Simulation summary

## P at the Σ5(001) twist GB in fcc Rh, interstitial, 2.77 solute atoms per nm²
LAK + Landauer transport results
remark: the same calculation in r2SCAN missed its lab check on pure metals' clean boundaries; the solute changed the boundary's structure; the functionals differ widely on the added resistance; may not be converged
change in specific resistance relative to the clean grain boundary: 0.065 fΩ m²
RA product: 0.440 fΩ m²
mean probability of electron backscattering at the interface: 51.4 %
Landauer G/A: 1.167 ×10¹⁵ S/m²

## tetragonal (P42/nmc) Hf0.5Zr0.5O2 with La on 3.12% of the cation sites, Gd on 3.12% of the cation sites and compensating vacancies on 1.56% of the O sites, stress-free, one quasi-random Hf15Zr15LaGdO63 cell
LDA results
remark: the same calculation in r2SCAN+rVV10 missed its lab check; the tetragonal cell is distorted, and is tetragonal only on average; the cell is held, and may deform if free; linear only in small fields
mean static dielectric constant at fixed strain: 33.4
ε_min^S (static, smallest principal value): 22.5
intermediate principal static κ at fixed strain: 35.8
highest principal static k value at fixed strain: 41.9

## Si2H6* + Cl* → SiH3SiH2* + HCl* on Si-terminated TaSi2(10-12)
RPBE//rev-vdW-DF2 results
remark: an adsorbate has partly split; a lower path, on which other bonds change too, may exist
activation energy relative to the separately adsorbed reactants: 1.95 eV

## a-InGaZnO4 (cooling rate 3 K/ps), Ga atom (bonded to 5 O; 2.96 Å from the defect) at an O vacancy (charge +2; the missing O was bonded to 3 In; nearest metals In at 1.9 Å, In at 2.3 Å, In at 2.3 Å, Ga at 3.0 Å and Ga at 3.5 Å)
LAK on r2SCAN geometries results
remark: such values missed their lab check; a learned potential made the glass
⁷¹Ga C_Q: 10.6 MHz

## Re_Mo–H_ad defect pair in a free-standing trigonal-prismatic (2H) MoTe2 monolayer
HSE06 results
remark: the same atoms are lower as another defect; such values missed their lab check
(2+/+) charge transition level above the VBM: 0.11 eV
(2+/+) charge transition level below the CBM: 1.46 eV
absolute (+2/+1) transition level (vacuum level = 0): -5.11 eV
(+/0) charge transition level above the VBM: 0.70 eV
(+/0) charge transition level below the CBM: 0.87 eV
absolute (+1/0) transition level (vacuum level = 0): -4.51 eV

## vapor-phase conversion of SiHCl3 and Zn(C2H5)2 into SiHCl2CH2CH3 and Zn(C2H5)Cl by exchange of ligands
transition-state theory with Eckart tunneling on r2SCAN-D4//ωB97X-D3(BJ) results
remark: not checked against measurements
base-10 logarithm of the limiting high-pressure rate constant k∞ in cm³ molecule⁻¹ s⁻¹ at 100 °C: -24.8
base-10 logarithm of the limiting high-pressure rate constant k∞ in cm³ molecule⁻¹ s⁻¹ at 200 °C: -22.8
base-10 logarithm of the limiting high-pressure rate constant k∞ in cm³ molecule⁻¹ s⁻¹ at 300 °C: -21.5
base-10 logarithm of the limiting high-pressure rate constant k∞ in cm³ molecule⁻¹ s⁻¹ at 400 °C: -20.6

## trinickel silicide (Ni3Si) in Pm-3m, F trapped at a vacancy of Si, F next to 12 Ni, including the vacancy's formation, F taken from F2 gas, removed Si referred to the pure element
RPBE on rescaled r2SCAN geometries results
remark: not checked against measurements
solution energy without ZPE correction: 2.60 eV

## otherwise clean GaN(11-20), reaction CH3* + H* → CH4(g) (recombinative desorption) at two bonded surface atoms (Ga-CH3 and N-H), 1.14 nm² cell
ωB97M-V//r2SCAN+rVV10 results
remark: r2SCAN+rVV10 missed its lab check on barriers
activation barrier: 2.28 eV
reverse barrier from the adsorbed products: 1.55 eV

## fluorinated (-111) surface of monoclinic HfO2 with 18.3 F atoms per nm², surface F atom (bonded to 2 Hf; 0.3 Å below the adsorbate-free surface's top heavy atom; one of 2 alike) beside intact adsorbed acetylacetone (enol), coverage 0.76 per nm²
r2SCAN+rVV10 results
remark: the surface is metastable, as it has a lower form; a bond of the surface opens
min. F-Hf bond distance: 1.96 Å
largest bond length d(F–Hf): 2.58 Å

## gas-phase reaction HN(CH3)2 + Si(O)(OSiH3)3 → CH3NHCH2 + Si(OH)(OSiH3)3, second reactant: a molecular model of a non-bridging oxygen, which is an Si-O radical; surface modeled: silica
ωB97X-D3(BJ) results
r_O–H (new bond in product 2): 0.96 Å
Mayer bond order (MBO) of the newly formed O–H bond in the second product: 0.93
q(O) (Hirshfeld, reaction site, second product): -0.31 e

## gaseous RhCp(PMe3), name: (cyclopentadienyl)(trimethylphosphine)rhodium
ωB97M-V without VV10//ωB97X-D3(BJ) results
remark: a ground state's spin is unsure
net dipole moment: 3.21 D

## Al,W-codoped polar orthorhombic ZrO2 (Pca2₁) with 6.25% Al and 3.12% W on the cation sites, stress-free, one quasi-random Zr29Al2WO64 cell
LDA results
remark: not checked against measurements
mean high-frequency relative permittivity: 5.48

## SiGe in F-43m, recoiling Ge atom, bonded to 4 Si, 144-atom cell at 0 K, kicked along [0.75 0.4 1], 54° from pointing at a bonded neighbour, on a line that passes 1.3 Å from the Ge atom 3.7 Å ahead, one trajectory after a recoil of 24.8 eV
r2SCAN molecular dynamics results
recoil atom displacement after 59.01 fs: 3.72 Å
recoil atom displacement after 88.58 fs: 4.99 Å
recoil atom displacement after 132.72 fs: 5.93 Å
recoil atom displacement after 199.98 fs: 6.15 Å
recoil atom displacement after 295.57 fs: 6.38 Å
recoil atom displacement after 444.6 fs: 6.90 Å

## vapor-phase conversion of TiF4 and AlH3 into TiHF3 and AlH2F by exchange of ligands
transition-state theory with Eckart tunneling on CCSD(T)//ωB97X-D3(BJ) results
remark: not checked against measurements; in ωB97M-V at 300 °C it's limited by collisions, so only an upper bound; overstated, as the saddle lies below the reactants; its basis overbinds saddles with such heavy atoms, so the barrier is probably too low
base-10 logarithm of the limiting high-pressure rate constant k∞ in cm³ molecule⁻¹ s⁻¹ at 100 °C: -9.4
base-10 logarithm of the limiting high-pressure rate constant k∞ in cm³ molecule⁻¹ s⁻¹ at 200 °C: -9.3
base-10 logarithm of the limiting high-pressure rate constant k∞ in cm³ molecule⁻¹ s⁻¹ at 300 °C: -9.3
base-10 logarithm of the limiting high-pressure rate constant k∞ in cm³ molecule⁻¹ s⁻¹ at 400 °C: -9.3

## gas-phase dissociative ionization e⁻ + Zr(SiH3)(OMe)3 → Zr(OMe)3 + SiH3⁺ + 2 e⁻
PBE0-D3(BJ)//ωB97X-D3(BJ) results
remark: not checked against measurements
Eth (thermochemical, 0 K): 10.83 eV

## a-Si3N4 with an areal density of 4.3 per nm² for NH2 and 4.3 per nm² for NH, reaction N-H* + Mo(NtBu)2(NMe2)2 → N-Mo(NtBu)2(NMe2)* + HNMe2 (Mo(NtBu)2(NMe2)2 = bis(tert-butylimido)bis(dimethylamido)molybdenum) at a full inhibitor layer of acetic acid (bound by AcOH + NH2* → C2H3O2* + NH3; 4.3 per nm²), less one molecule per cell,, 1.16 nm² cell
rev-vdW-DF2//r2SCAN+rVV10 results
remark: not checked against measurements; its edge-sharing tetrahedra may be unusually reactive; one patch of a glass that a learned potential made; the slab has a lower form
reaction energy with the products still adsorbed, referenced to the separated reactants: 0.64 eV

## bare Ir(111) surface, surface Ir atom (bonded to 9 Ir, and to C of the adsorbate; 0.1 Å above the adsorbate-free surface's top heavy atom; one of 2 alike) beside reacted CH2 (split into CH (on Ir) and H (on Ir)), coverage 0.98 per nm²
RPBE ΔSCF on r2SCAN+rVV10 geometries results
remark: other products may be lower
binding energy Eb of the iridium 4f7/2 level with respect to the Fermi energy after calibration to one experimental line: 60.58 eV
XPS chemical shift of Ir 4f7/2 from the substrate component: -0.23 eV

## Hf_Ta substitutional defect in amorphous Ta4N5, mean over sites
RPBE on r2SCAN geometries results
remark: not checked against measurements; a learned potential made the glass
site-substitution energy against elemental bulk Hf and Ta: -1.05 eV

## reaction of [HfCl(OH)5]²⁻ with Cl⁻ and H⁺ in water to give [HfCl2(OH)4]²⁻ and H2O
r2SCAN-D4/SMD//B3LYP-D4 with no outer waters and a literature proton hydration energy results
remark: not checked against measurements, and ωB97M-V/SMD's mean absolute error on binding constants is 8.1 log units
log_10 K (25 °C): 13.7

## trigonal lithium niobate, N_{O}
r2SCAN with HSE06 band edges results
remark: the host's gap is unsure; this method missed its lab check
(4+/−) charge transition level above the VBM: 2.22 eV
(4+/−) charge transition level below the CBM: 2.81 eV

## gaseous TaCl(OEt)⁻, triplet, anion of: chloro(ethoxo)tantalum
r2SCAN-D4//ωB97X-D3(BJ) results
remark: the singlet is spin-contaminated, so the true gap is probably about twice this; a ground state's spin is unsure
singlet–triplet splitting ΔEST (singlet minus triplet, no ZPE): -0.10 eV

## MoOI3 on Si-precovered Mo(110) (14.3 Si/nm²), 1.12 nm² cell
r2SCAN+rVV10//rev-vdW-DF2 results
remark: the same calculation in rev-vdW-DF2 missed its lab check on clean surfaces
Ead (negative = bound): -3.50 eV

## Al2O3(1-102) (α phase, hydroxylated, terminal OH: 4.1 nm⁻², bridging OH: 4.1 nm⁻²), surface O atom (bonded to 3 Al, and to Hf of the adsorbate; 1.3 Å below the adsorbate-free surface's top heavy atom) beside the adsorbed product of the step O-H* + HfCl4 → O-HfCl3* + HCl, coverage 0.82 per nm²
PBEsol ΔSCF on r2SCAN+rVV10 geometries results
remark: its lab check passed, but had no case like this; the product may have lower forms
O 1s BE (vs. E_vac of the adsorbate-free surface, one-point calibration to experiment): 536.02 eV
XPS chemical shift of O 1s from the substrate component: 0.15 eV

## the gas-phase dissociative ionization e⁻ + SiCl3(OPh) → SiCl3⁺ + OPh + 2 e⁻
r2SCAN-D4//ωB97X-D3(BJ) results
remark: not checked against measurements
Eth (thermochemical, 0 K): 11.84 eV

## amorphous SiO2 surface with an OH density of 4.1 nm⁻², TiCl4 adsorbed on a full inhibitor layer of bis(dimethylamino)dimethylsilane (bound by SiMe2(NMe2)2 + H* → SiC4H12N* + C2H7N; 2.1 per nm²), less one molecule per cell,, 1.45 nm² cell
HSE06-D3(BJ)//r2SCAN+rVV10 results
remark: not checked against measurements; one patch of a glass that a learned potential made; the reference layer relaxed to a lower form; the slab has a lower form
adsorption energy of the intact molecule, negative when bound: -0.58 eV

## dissociation of adsorbed WO2Cl2 into WOCl2* and O* on Si-terminated t-WSi2(112) (tetragonal)
RPBE//rev-vdW-DF2 results
remark: an earlier saddle may be higher; it probably has a faster way to split
activation energy from the adsorbed reactant: 1.17 eV
transition-state energy referenced to the vapour-phase reactant: -0.28 eV

## six-coordinated surface site of ScF3(100), reaction Sc* + 3 F* → Sc vacancy + ScF3(g) at a top Sc atom (originally bonded to 6 F), 1.62 nm² cell
RPBE//r2SCAN+rVV10 results
remark: not checked against measurements; includes a rearrangement of the surface; the vacancy's form may be peculiar to r2SCAN+rVV10
etch product desorption energy: 4.20 eV

## pristine Ru(0001), reaction HfCpCl3 → Hf(C5H5)Cl2* + Cl* (HfCpCl3 = trichloro(cyclopentadienyl)hafnium) at a full inhibitor layer of aniline (bound by aniline → C6H6N* + ½ H2; 1.9 per nm²), 1.57 nm² cell
optB88-vdW//r2SCAN+rVV10 results
remark: not checked against measurements; an unconfirmed saddle; the inhibitors move aside, over an unknown barrier
apparent barrier (transition state vs. separated reactants): -0.81 eV
activation barrier from the adsorbed state: 1.36 eV
change in transition-state energy due to the inhibitor (inhibited − uninhibited, most favorable site on each): 1.48 eV

## isolated neutral Zr–Ag atom pair, lowest electronic state found
scalar-relativistic r2SCAN results
highest occupied one-electron energy level at an internuclear separation of 2.2 Å: -3.60 eV
highest occupied one-electron energy level at an internuclear separation of 2.4 Å: -3.63 eV

## adsorbed Mo(HBr)N on β-phase Mo2N(001) with a mixed Mo–N termination
rev-vdW-DF2 results
remark: this method missed its lab check
energy of formation from Mo(s), HBr(g), NH3(g) and H2(g): 0.55 eV

## vacancy-compensated N-doped Hf0.5Zr0.5O2 (monoclinic, P21/c) with 9.38% N on anion sites and 4.69% vacancies on O sites, stress-free, one quasi-random Hf16Zr16O55N6 cell
HSE06 results
mean static dielectric constant at fixed strain: 18.5
ε_min^S (static, smallest principal value): 16.0
intermediate principal static κ at fixed strain: 19.1
highest principal static k value at fixed strain: 20.3

## the gas-phase reaction RuCp2 + SiF(OSiH3)3 → RuCpF + Si(OSiH3)3(cyclo[CHCHCHCHCH]), second reactant: a molecular model of a fluoride; surface modeled: silica
PBE0-D3(BJ)//ωB97X-D3(BJ) results
remark: not checked against measurements
molar reaction enthalpy ΔrH at T = 298 K: 369.4 kJ mol⁻¹